When PbZr(BO₃)₂ (R-3c) is calculated with r2SCAN meta-GGA, the electron effective mass is 2.00 m_e.
We ran r2SCAN+U on Al₂CrO₅ (Cmcm) and found that its electron effective mass is 9.20 m_e.
When Cs₄SrCd₃F₁₂ (Im-3m) is calculated with r2SCAN meta-GGA, the electron effective mass is 0.51 m_e.
When KTl₂Sc₃F₁₂ (R-3m) is calculated with r2SCAN meta-GGA, the electron effective mass is 12.00 m_e.
We ran r2SCAN+rVV10 on Ba₂CuAgSb₂ (P-6m2) and found that its electron effective mass is 0.47 m_e.
When Os₂As₃P (Pm) is calculated with r2SCAN meta-GGA, the electron effective mass is 0.82 m_e.
When Y₃Fe₄GaO₁₂ (I-42d) is calculated with r2SCAN+U, the electron effective mass is 1.80 m_e.
We ran r2SCAN meta-GGA on SrYF5 (P4/mmm) and found that its electron effective mass is 1.30 m_e.
When C₈H₁₆MnN₈O₆ (P2₁/c) is calculated with r2SCAN+rVV10, the electron effective mass is 6.20 m_e.
When Ba₂Sr₆MnTi₇O₂₂ (Cmm2) is calculated with r2SCAN+U, the electron effective mass is 0.78 m_e.
We ran r2SCAN meta-GGA on MgCdS₂ (P3m1) and found that its electron effective mass is 0.21 m_e.
When C₄H₃CuI₂N₂ (P2₁/c) is calculated with r2SCAN+rVV10, the electron effective mass is 3.50 m_e.
We ran r2SCAN+rVV10 on RbNp2SbS8 (Cm) and found that its electron effective mass is 6.50 m_e.
We ran r2SCAN meta-GGA on RaCuCmO₂(BO₃) (P4bm) and found that its electron effective mass is 1.00 m_e.
We ran r2SCAN+rVV10 on CuMg2Cl6 (C2/m) and found that its electron effective mass is 3.60 m_e.
When OsSe₂Br₁₂ (C2/m) is calculated with r2SCAN+rVV10, the electron effective mass is 9.50 m_e.
We ran r2SCAN+rVV10 on RbCaBrCl₂ (P4mm) and found that its electron effective mass is 0.42 m_e.
We ran r2SCAN+U on RbCuFe(PO₄)₂ (P2₁/c) and found that its electron effective mass is 41.00 m_e.
When CaVSi₂O₇ (C2) is calculated with r2SCAN+U, the electron effective mass is 8.20 m_e.
We ran r2SCAN meta-GGA on InB₃O₆ (C2) and found that its electron effective mass is 0.62 m_e.
We ran r2SCAN+rVV10 on Rb₃NaPa₂Te₆ (C2/m) and found that its electron effective mass is 19.00 m_e.
We ran r2SCAN meta-GGA on KMgCl₂F (P4/mmm) and found that its electron effective mass is 0.42 m_e.
When KMnVBr₆ (C2/c) is calculated with r2SCAN+U+rVV10, the electron effective mass is 7.80 m_e.
We ran r2SCAN+U+rVV10 on MgFe2Cl8 (C2/m) and found that its electron effective mass is 24.00 m_e.
When La₂FeSbO₇ (Imma) is calculated with r2SCAN+U, the electron effective mass is 2.10 m_e.
When CsBaMnS₄ (P2₁/m) is calculated with r2SCAN+rVV10, the electron effective mass is 1.40 m_e.
We ran r2SCAN+rVV10 on Rb₂PbRhCl₈ (P-1) and found that its electron effective mass is 3.10 m_e.
We ran r2SCAN+rVV10 on Rb4Ag2BiSb (Amm2) and found that its electron effective mass is 0.30 m_e.
We ran r2SCAN+rVV10 on Ag2HgSiSe3S (Cm) and found that its electron effective mass is 0.19 m_e.
We ran r2SCAN+U on Sr₉Cr₅O₁₈ (Cmc2₁) and found that its electron effective mass is 28.00 m_e.
When CaGdCuTeSe₂ (Cmcm) is calculated with r2SCAN+rVV10, the electron effective mass is 0.74 m_e.
We ran r2SCAN+rVV10 on RbAuCl₄ (C2/c) and found that its electron effective mass is 5.80 m_e.